r2SCAN+rVV10 gives the (0001) surface of HgSn2As2 (R-3m) a work function of 5.14 eV.
DFT-r2SCAN predicts that monoclinic CaGe₄O₉ (C2) has a density of 4.63 g/cm³, an energy above competing phases of 35 meV/atom and a cohesive energy of 5.10 eV/atom. As measured, CaGe4O9 (hexagonal) has a density of 4.61 g/cm³.
AMSET without the carriers' screening of phonons (r2SCAN's bands fitted to HSE06's, with spin-orbit coupling) predicts that SrBiO3 (P21/c) has a share of polar phonons in the pure crystal's scattering of holes at 600 K of 97 %, a ratio of the best axis's peak power factor with holes at 600 K by AMSET to the worst axis's at that doping of 1.4, a peak power factor with holes at 600 K by AMSET along the best axis of 11.6 μW/(cm K²), a conductivity with 10¹⁹ holes per cm³ at 600 K by AMSET of 8 S/cm and a mobility with 10¹⁹ holes per cm³ at 600 K by AMSET of 5 cm²/(V s).
DFT-r2SCAN predicts that orthorhombic Ca₂MnN₃ (Cmce) has a formation energy of -0.98 eV per atom.
r2SCAN, for the best-conducting or the mean polarisation predicts that 3R-tantalum disulfide has a photon energy at which transitions between bands give an ε2 of 1 for the best-conducting or the mean polarisation of 1.93 eV and an energy of the lowest plasmon for the best-conducting or the mean polarisation of 1.17 eV.
B3LYP predicts that tetragonal Ba₂ZnN₂ (I4/mmm) has a calculated band gap of 1.87 eV.
DFT-r2SCAN gives Sc7BCl12 (R3) (no spin) a calculated band gap of 0.00 eV.
BSE on r2SCAN predicts that pseudowollastonite-type strontium germanate (C2/c) has a linear dichroism of the O K edge of 4.95 Mb and a depth of the O K edge's first peak under the conduction band by the Bethe-Salpeter equation of 1.8 eV.